{"compound": "bare Cu(111) versus methylated amorphous SiO2 (a model of SiOCH), with 2.8 Si-CH3 and 1.4 OH per nm²", "system": "initial uptake of bis(ethylcyclopentadienyl)ruthenium after the inhibitor (dimethylamino)trimethylsilane (100 Pa; a full layer wherever it stays), precursor at 10 Pa", "method": "transition-state theory on r2SCAN+rVV10 (no better than guessing on published processes)", "remark": "this method missed its lab check on sticking probabilities; first steps on ideal surfaces, not a film's selectivity; one patch of a glass that a learned potential made; the limits are for a further step that takes 1 s or no time; the slab may have a lower form; this approach missed its lab check on selectivity; uptake on Cu(111) may be too high", "lower limit of log10 of the uptake rate on Cu(111) over that on SiOCH (150 °C)": 26.5, "upper limit of log10 of the uptake rate on Cu(111) over that on SiOCH (150 °C)": 28.9}